DFT results

1. Pb₃Ba₄O₁₀ (Cmce, orthorhombic): r2SCAN, of the electrons alone, at long wavelengths optical index n 2.417, double refraction 0.056
2. Cu₁₂CsSe₁₂ (Fmmm, orthorhombic): r2SCAN+rVV10, from the optical spectrum ħω_p (Drude) 3.14 eV